DFT results

1. calcium nickel carbide (Ca2NiC2) in P-3m1, #164: PET-OMat-S (machine-learned potential) bulk modulus 75 GPa